Computed values

[r2SCAN+D3(BJ)-ATM] PdAuIn4 in P4/mmm, #123, neutral Au-on-Pd antisite defect (AuPd), 24-atom supercell: D(E) averaged from about 0.4 eV below to about 0.4 eV above EF = 0.332 states/eV per atom
[PBEsol] ZrVB4 in P6/mmm, #191, Hf replacing Zr (Hf_{Zr}), 1 of 4 replaced: D(E) averaged from about 0.4 eV below to about 0.4 eV above EF = 0.332 states/eV per atom
[HSE06] Gd3SbO7 in Cmcm, #63, N replacing O (NO) (site 1 of 4), 1 of 28 replaced (remark: doubtful): theoretical largest Eg near the Fermi energy = 2.170 eV, theoretical energy gap between occupied and unoccupied states = 2.170 eV, net spin magnetisation per cell = 83 μB, maximum site-projected spin moment = 6.848 μB
[SG4] BeCd3SeTe3 in Cm, #8: conduction-band effective mass = 0.11 m₀
[HSE06] Mo3PtSe2S2Te4 in Cm, #8: D(E) averaged from about 0.4 eV below to about 0.4 eV above EF = 0.195 states/eV per atom
[PBEsol] YMnC2(11-20) surface in P6_3/mmc, #194, film thickness 5.0 Å: average nearest-neighbour interatomic distance = 1.825 Å, film thickness measured between the outermost atomic centers = 3.522 Å, shortest interatomic distance d_min = 1.342 Å
[TM] Sc3Se in Cmcm: formation enthalpy = -0.9 eV atom⁻¹
[r2SCAN] AgNiPtO4 in Imma, #74, neutral vacant O site (VO) (next to 1 Ag, 1 Ni and 2 Pt), 28-atom cell, μi = μi(pure element): defect formation enthalpy ΔHf = 2.0 eV
[r2SCAN] ZrNiGa in P-62m: D(E) averaged from about 0.4 eV below to about 0.4 eV above EF = 0.432 states/eV per atom
[r2SCAN] Pt8Al, (100) surface slab, around 8 Å thick, {110} surface in the parent cubic setting, substitutional Pd on the outermost Pt sites: D(E) averaged from about 0.2 eV below to about 0.2 eV above EF = 1.186 states/eV per atom
[HISS] Fr5AuBr4 in I4/mmm, #139: theoretical bandgap energy = 3.0 eV
[HSE06] Cd3Hg3S2Te4 in Pm, #6: theoretical largest Eg near the Fermi energy = 0.246 eV, theoretical energy gap between occupied and unoccupied states = 0.246 eV
[PBEsol] beta-cobalt sulphate, neutral vacant O site (VO) (1-fold site), 48-atom cell, μi = μi(pure element) (remark: not the ground state): defect formation enthalpy ΔHf = 2.8 eV
[PBEsol+DMFT] TaNb2VN4(11-20) surface in P-6m2, #187, film thickness 7.2 Å: largest persistent d-electron local moment in the paramagnet = 0.716 μB, largest equal-time local magnetic moment of any d shell = 1.855 μB, m*/m_band = 1.326
[HISS] Ba3Fe2PbO9 in P-3m1, #164, neutral vacant O site (VO) (next to 2 Fe), 30-atom supercell: net spin magnetisation per cell = 18 μB, maximum site-projected spin moment = 3.958 μB
[HSE06] Sc6S5 in C2/m, #12: volume = 18 A^3/atom
[r2SCAN+D3(BJ)] HfZr3S4Se4 in P1, #1, neutral vacant Se site (VSe) (site 4 of 4), 24-atom supercell: mean outward relaxation of the nearest neighbours around the defect = 0.044 Å, largest host-atom relaxation distance = 0.086 Å
[r2SCAN] ZrTa5Nb4 in P4/mmm, #123: D(E) averaged from about 0.2 eV below to about 0.2 eV above EF = 1.350 states/eV per atom
[HSE06] Sc2IrCrO8 in Cmmm, #65: D(E) averaged from about 0.4 eV below to about 0.4 eV above EF = 0.029 states/eV per atom, spin polarization ratio near the Fermi energy = 93.75 %, maximum site-projected spin moment = 1.203 μB
[r2SCAN] Cu4In4TeSe3S4 in P1, #1: formation enthalpy = -0.5 eV atom⁻¹
[PBEsol] Ga3PAsSb in P-4m2, #115, neutral interstitial P (P_{i}), 24-atom cell, μi = μi(pure element): defect formation enthalpy ΔHf = 2.2 eV
[PBEsol] ZrTiN in Pmn21: bulk modulus = 197 GPa
[MACE-MPA-0 (machine-learned potential)] YTiO3 in R3c, #161: bulk modulus = 150 GPa; vs measured: YTiO3 (GdFeO3-type perovskite, Pnma): bulk modulus 163 GPa (isothermal, from high-pressure compression)
[HSE06] SrSiV2O8(10-10) surface in P-3, #147, film thickness 9.2 Å: theoretical Eg^dir = 4.610 eV
[r2SCAN] Sc4Au2CuGa in R-3m, (11-20) surface, 4.7 Å film: D(E) averaged from about 0.2 eV below to about 0.2 eV above EF = 0.798 states/eV per atom
[r2SCAN+rVV10] Cu2AlTeSe2 in Cm, #8: D(E) averaged from about 0.4 eV below to about 0.4 eV above EF = 0.540 states/eV per atom
[r2SCAN] LiTl2TiCl6 in R-3: lattice parameter along the a axis = 7.023 Å, lattice parameter c = 17.11 Å, density ρ = 4.609 g/cm³, average nearest-neighbour interatomic distance = 2.614 Å, shortest interatomic distance d_min = 2.421 Å
[PET-MAD-S 1.6 (machine-learned potential)] Sr2Pd in Pnma, (001) surface, 9.6 Å film: E_surf = 0.4 J/m²
[HSE06] LiScTl2F6 in Fm-3m, #225: theoretical largest Eg near the Fermi energy = 5.518 eV, theoretical energy gap between occupied and unoccupied states = 5.518 eV
[r2SCAN] RbRuF6, (11-20) film, about 8 Å thick, with Cl for the outermost F: conduction band minimum below the vacuum level = 6.4 eV
[HSE06] Rb2AgTaS4(0 1 0) surface in Fddd, #70, film thickness 16.9 Å: theoretical bandgap energy = 2.8 eV
[PBEsol] CaZn4Al2(1 0 1) surface in I4/mmm, #139, film thickness 12.3 Å (remark: doubtful): D(E) averaged from about 0.2 eV below to about 0.2 eV above EF = 0.453 states/eV per atom